Hf(OEt)4 adsorbed on β-Si3N4(0001) with 6.0 F and 6.0 NH per nm², molecular adsorbate, areal density 0.67 nm⁻²
functional: r2SCAN+rVV10
shortest interfacial Hf-F bond, adsorbate Hf to substrate F: 2.40 angstrom
d_min(H···O) for N-H···O hydrogen bonds donated by the surface: 1.96 angstrom
largest Hf-O bond length change, adsorbed minus free molecule: 0.055 angstrom
largest C-O bond length change, adsorbed minus free molecule: 0.022 angstrom

SiClCH3(ads) → SiCH3(ads) + Cl(ads) on Si-terminated PtSi(011) (axes b < a < c)
functional: optB88-vdW//rev-vdW-DF2
remark: the same calculation in rev-vdW-DF2 missed its lab check
activation energy from the adsorbed reactant: 0.39 eV

dissociation of adsorbed CH3O into adsorbed CH3 and O on the Al/Co-terminated CoAl(110) surface
functional: harmonic transition-state theory on optB88-vdW//rev-vdW-DF2
remark: the same calculation in rev-vdW-DF2 missed its lab check on barriers
lg(k_fwd/s⁻¹) at 200 °C: -1.5
lg(k_fwd/s⁻¹) at 300 °C: 1.1
lg(k_fwd/s⁻¹) at 400 °C: 2.9
log10 of the site-normalized backward rate constant in s⁻¹ at unit coverages, 300 °C: -5.1

zinc-blende BP, Mo_i defect
functional: DFT-HSE06
remark: a lower state may be missing; this method missed its lab check
lowest stable charge state q: 0.00 e

gas-phase dissociative electron attachment e⁻ + SiMe(SH) → SiMe + SH⁻
functional: ωB97M-V//ωB97X-D3(BJ)
remark: not checked against measurements
reaction threshold energy from thermochemistry at 0 K: 1.59 eV

amorphous multicomponent oxide with In, Ga and Zn cations in a mole ratio of 4:2:3, O atom (bonded to 2 In, 1 Ga and 1 Zn; 3.50 Å from the defect) at an O vacancy holding one H (charge -1; as H on metal; the missing O was bonded to 1 In, 1 Ga and 1 Zn; nearest metals Zn at 1.8 Å, In at 1.8 Å, In at 2.8 Å, In at 2.9 Å and Ga at 3.1 Å)
functional: LAK on r2SCAN geometries
remark: such values missed their lab check; a learned potential made the glass; metals trap two of the electrons, and in HSE06 such forms are almost never as stable as charge +1
¹⁷O quadrupole coupling C_Q (eQV_zz/h): 3.05 MHz

rutile TiO2 with 2 Sc for Ti and 2 Cl for O in 8 formula units, lowest arrangement found, stress-free, space group Imma, the ideal rutile cell's axes a ≤ b, single domain at 0 K and fixed strain
functional: DFT (LDA)
remark: the same calculation in r2SCAN+rVV10 missed its lab check; functionals disagree over twofold along one direction; undoped rutile TiO2 comes out much too soft
Tr(ε_static)/3: 77.3
total (electronic + ionic) dielectric constant along a: 93.4
static dielectric tensor component εbb: 93.4
static εr along c: 45.1

Mo single atom on divacancy-defective freestanding h-BN monolayer
functional: r2SCAN+rVV10
remark: this method missed its lab check
binding energy at the global-minimum site with respect to the free atom, positive if bound: 7.58 eV
saddle-point energy for passing through, measured from the free-atom limit: -6.34 eV
lowest-energy-site energy with respect to bulk molybdenum: -1.59 eV
transition-state energy for passing through the sheet, relative to bulk Mo: -0.34 eV
energy at the most stable site relative to an adatom on the pristine sheet: -7.33 eV
transition-state energy for passing through the sheet, relative to an adatom on the pristine sheet: -6.09 eV

CHCHCHO* + O* → CHCHCO* + OH* step on the (111) surface of Cu
functional: RPBE//rev-vdW-DF2
activation energy relative to the separately adsorbed reactants: 1.36 eV

the gas-phase reaction Co(MeCp)(C2H4)2 + NH3 → Co(NH2)(C2H4)2 + MeCpH
functional: transition-state theory on ωB97M(2)//PBE0-D3(BJ)
remark: not checked against measurements; far from the other functionals; the products need a change of spin; the barrier from the reactants' complex may be much higher
decadic logarithm of the rate per molecule (s⁻¹) at T = 200 °C with 100 Pa of the co-reactant: -37.4
decadic logarithm of the rate per molecule (s⁻¹) at T = 300 °C with 100 Pa of the co-reactant: -30.2
decadic logarithm of the rate per molecule (s⁻¹) at T = 400 °C with 100 Pa of the co-reactant: -25.1

the reaction AlI4* → AlI3* + I* on Al/Sc-terminated Al3Sc(111)
functional: rev-vdW-DF2
remark: this method puts whole depositions too far uphill
reaction energy for separately adsorbed reactants and products: -1.05 eV

gaseous SiOBr2, name: dibromooxosilicon
functional: ωB97M-V without VV10//ωB97X-D3(BJ)
remark: not checked against measurements
mean electronic polarisability at zero frequency: 10.2 Å^3

[Fe(NO3)(OH)(H2O)4]+ (solvent: water), octahedral, sextet, ligand bound by 1 O; ligand, in any protonation state: nitrate
functional: ωB97M-V/SMD//B3LYP-D4 with no outer waters
remark: a structure keeps a stray imaginary mode
Fe charge in Knizia's intrinsic atomic orbital scheme: 1.90 e
partial charge of the coordinated NO3 group in the intrinsic atomic orbital basis: -0.78 e
IAO group charge averaged over the water ligands: 0.11 e
partial charge on the hydroxide ligand from intrinsic atomic orbital analysis: -0.54 e
net atomic charge of the most positive H from IAO population analysis: 0.446 e
atomic spin population of iron: 4.30

gas-phase dissociation CuCp(CNMe) → CuCp + CNMe, CNMe: methyl isocyanide
functional: r2SCAN-D4//ωB97X-D3(BJ)
remark: not checked against measurements
dissociation energy at 0 K: 2.71 eV

Ir (space group No. 225), 1/6[11-2](111) slip, 3% tensile strain normal to the plane, including the work done against the constant normal stress
functional: PBEsol on r2SCAN geometries
remark: not checked against measurements
unstable SFE with out-of-plane relaxation only: 579 mJ/m²
GSFE at full slip (normal relaxation only): 350 mJ/m²

amorphous oxide of Ga and Zn in the atomic ratio 5:1, O atom (bonded to 3 Ga; 3.39 Å from the defect) (the higher in shift of 2 such) at an O vacancy (charge +2; the missing O was bonded to 2 Ga and 1 Zn; nearest metals Ga at 2.0 Å, Zn at 2.4 Å, Ga at 2.9 Å, Ga at 3.0 Å and Ga at 3.1 Å)
functional: DFT-r2SCAN
remark: not checked against measurements; a learned potential made the glass; includes a lasting rearrangement of the glass; without the cell's charged background, about 0.2 eV higher per unit of positive charge; with the core hole its sign may differ
initial-state O 1s core-level binding energy shift relative to the O average in the defect-free film: 0.74 eV
O 1s BE shift (initial state only, same atom, defective minus pristine): 0.08 eV

gaseous PCl2(NHMe), name: dichloro(methylamino)phosphine
functional: ωB97M-V//ωB97X-D3(BJ)
P 3p AO contribution to the excess-electron MO (fragmented anion): 65 %
N 2p AO contribution to the excess-electron MO (fragmented anion): 18 %
Cl 3p AO contribution to the excess-electron MO (fragmented anion): 11 %
spatial extent (rms radius) of the excess-electron orbital in the fragmented anion: 1.9 angstrom

NH2/H-terminated Si(100)-(2×1) (one of each per dimer, all NH2 on the same side of the dimer row), band of the antisymmetric N-H stretch of NH2 bonded to Si (3 modes per cell) at the reacting site before the step N-H* + SiMe3(NMe2) → N-SiMe3* + HNMe2, 1.2 nm² surface cell
functional: rev-vdW-DF2
remark: not checked against measurements
absolute IR intensity A per cell (E-field perpendicular to the surface): 2.3 km/mol

thermal ALD of RuSi on Ru/Si-terminated CsCl-type RuSi(110) from [RuCl2(CO)3]2, then SiH3CH3, doses: 10 Pa for 2 s then 100 Pa for 10 s, with 5 s purges
functional: a mean-field microkinetic model on rev-vdW-DF2 (worse than guessing on published processes)
remark: this model missed its lab check; growth from the precursor alone may be false; the model has no sink for the precursor's carbon, so any that stays limits growth; saturation is unsure, as dense layers rebuild the surface; no growth of RuSi, with solid C favoured; that may be false, as this functional puts deposition too far uphill
net Ru gain per ALD cycle at a substrate temperature of 300 °C: 0.00 atoms/nm²
net Si gain per ALD cycle at a substrate temperature of 300 °C: 0.00 atoms/nm²

AlN, O_i defect, charge state 0
functional: DFT-r2SCAN
remark: such values missed their lab check
N 1s EB(defective) − EB(pristine) in the initial-state picture for an atom 1.5 Å from the defect centre: 1.22 eV
N 1s EB(defective) − EB(pristine) in the initial-state picture for an atom 2.4 Å from the defect centre: -0.41 eV
initial-state N 1s core-level binding-energy shift relative to the perfect crystal, averaged over 2 atoms 2.7 Å from the defect center: -0.10 eV
initial-state N 1s core-level binding-energy shift relative to the perfect crystal, averaged over 2 atoms 2.9 Å from the defect center: 0.02 eV
initial-state N 1s core-level binding-energy shift relative to the perfect crystal, averaged over 2 atoms 3.2 Å from the defect center: 0.15 eV
N 1s EB(defective) − EB(pristine) in the initial-state picture for an atom 3.5 Å from the defect centre: -0.19 eV

process NH2OH + SiH2(GeH3)2 → SiH2(GeH3)(ONH2) + GeH4 in the aqueous phase, undissociated solutes at 1 mol L⁻¹ in pure water, no explicit solvent molecules
functional: ωB97M-V/SMD//B3LYP-D4
remark: checked against only a few measurements
ΔG of reaction (25 °C): -50.9 kJ mol⁻¹
electronic energy difference ΔEel (products minus reactants): -45.2 kJ mol⁻¹

InAs, Ag_In defect
functional: r2SCAN+rVV10
remark: the spin is unsure
no. of unpaired electrons for defect charge -1: 1
on-site magnetic moment of Ag in the -1 charge state, integrated over the PAW sphere: 0.09 Bohr magnetons

ordered Hf0.5Zr0.5O2 (space group No. 7), O_i defect, polar orthorhombic phase, Hf and Zr in alternate (001) planes, charge +1, spin 1/2, about C1 symmetry, nucleus: O with 2 Zr at 2.13 to 2.32 Å and 2 Hf at 2.15 to 2.23 Å, 2.57 Å from the atom with the most spin
functional: DFT-HSE06
remark: this charge is never the stable one
principal component of A(¹⁷O) with the smallest absolute value: -0.89 MHz
intermediate-magnitude principal value of the ¹⁷O hyperfine tensor: -1.05 MHz
¹⁷O HFC principal value Aii (greatest in magnitude): -8.85 MHz
core-polarization contribution to the ¹⁷O isotropic hyperfine coupling constant: 1.89 MHz

amorphous Ga2O3, Ga atom (bonded to 4 O; 2.46 Å from the defect) at interstitial H (charge -1; as H on metal; nearest metals Ga at 1.6 Å, Ga at 2.2 Å, Ga at 2.5 Å, Ga at 2.6 Å and Ga at 3.2 Å)
functional: HSE06 on r2SCAN geometries
remark: such values missed their lab check; a learned potential made the glass; usually not the lowest form at this charge; includes a lasting rearrangement of the glass
quadrupole interaction constant C_Q of the ⁷¹Ga nucleus: 24.2 MHz